First-principles data

crystal; symmetry; case; functional; remark; result
4H-SiC(0001), with one OH on each top Si atom; -; tricarbonyl(trimethylenemethane)ruthenium adsorbed, 0.98 nm² cell; transition-state theory on r2SCAN+rVV10; "not checked against measurements; on the hexagonally stacked one of this polytype's two terraces"; log10 of the rate constant of molecular desorption in s⁻¹ (150 °C) 12.3
t-HfO2; -; interstitial nickel atom (Ni(i)), in the growth that favours it most, with chemical potentials relative to the elements of 0 eV for Ni; r2SCAN with HSE06 band edges; "a lower state may be missing; not checked against measurements"; "formation energy with Fermi level at valence band top (charge -2) 14.38 eV; formation energy with Fermi level in mid gap 2.71 eV"
ZrSi2; Cmcm, no. 63; 0.2 at.% excess Si; r2SCAN + transition-state theory with r2SCAN vibrations; "this method missed its lab check on diffusion in compounds; a lower path may exist"; "Arrhenius activation energy at 300 °C of the net-transport (not tracer) diffusivity of Si (along a) 3.02 eV; log10 of the net-transport (not tracer) diffusivity of Si in cm²/s at 100 °C (along a) -40.3; log10 of the net-transport (not tracer) diffusivity of Si in cm²/s at 300 °C (along a) -26.0; log10 of the net-transport (not tracer) diffusivity of Si in cm²/s at 400 °C (along a) -22.1; prefactor of the net-transport (not tracer) diffusivity of Si (along a) 3 cm²/s; activation volume of the net-transport (not tracer) diffusivity of Si (along a) 1.21 atomic volumes"
hydrogen-terminated germanium (110) with one Ge-H bond per top-layer atom; -; etch step (*Ge)(*GeH)2GeF + H2O(g) → (*Ge)(*GeH)GeF(OH) + *GeH2 (H2O breaking the Ge-Ge chain bond), 1.36 nm² cell; transition-state theory on HSE06-D3(BJ)//r2SCAN+rVV10 with a ωB97M-V cluster correction; r2SCAN+rVV10 missed its lab check on barriers; "log10 of the rate of crossing the barrier in s⁻¹ (from the gas at 1 Torr, per free site, 25 °C) -27.1; log10 of the rate of crossing the barrier in s⁻¹ (from the gas at 1 Torr, per free site, 250 °C) -14.4; log10 of the rate of crossing the barrier in s⁻¹ (from the gas at 1 Torr, per free site, 600 °C) -7.5; log10 of the rate constant of crossing the barrier in s⁻¹ (from the adsorbed state, 25 °C) -21.9; log10 of the rate constant of crossing the barrier in s⁻¹ (from the adsorbed state, 250 °C) -7.6; log10 of the rate constant of crossing the barrier in s⁻¹ (from the adsorbed state, 600 °C) 0.0"
aqueous [VO3Cl]²⁻ ion; -; tetrahedral, singlet; ωB97M-V/SMD//B3LYP-D4 with no outer waters; -; "intrinsic atomic orbital charge on V 1.26 e; intrinsic atomic orbital charge on the Cl ligand -0.60 e; mean intrinsic atomic orbital charge per oxo ligand -0.89 e"
reaction CH3C(CH2)C(CH3)CH3* → dmbd* + H* on Ru(10-11); -; dmbd: 2,3-dimethylbutadiene; harmonic transition-state theory on RPBE//rev-vdW-DF2; -; "log10 of the forward rate constant in s⁻¹ (200 °C) 9.6; log10 of the forward rate constant in s⁻¹ (300 °C) 10.0; log10 of the forward rate constant in s⁻¹ (400 °C) 10.3; log10 of the backward rate constant in s⁻¹ (300 °C, per site at unit coverages) 5.0"
amorphous InGaZnO4 of low density (4.75 g/cm³); -; "O atom (bonded to 1 In and 2 Ga; 3.91 Å from the defect) at an O vacancy holding one H (charge +1; as H on metal; the missing O was bonded to 2 In and 1 Ga; nearest metals Ga at 1.7 Å, In at 2.1 Å, Zn at 3.3 Å, In at 3.4 Å and In at 3.6 Å)"; r2SCAN; "such values missed their lab check; a learned potential made the glass; includes a lasting rearrangement of the glass"; "quadrupole coupling C_Q of ¹⁷O 3.89 MHz; field-gradient asymmetry η 0.25"
HF2⁻-induced rupture of the Si–Cl bond of SiH3-Cl in aqueous media; -; 3 further explicit waters, etchant at 1 mol/L, an alternative to the lowest path found, associative path; r2SCAN-D4/SMD//B3LYP-D4; "this method missed its lab check; rough, as a constrained structure stands in for a saddle"; Gibbs energy barrier at 25 °C (largest rise from the reactants or any minimum reached first) 28.0 kJ/mol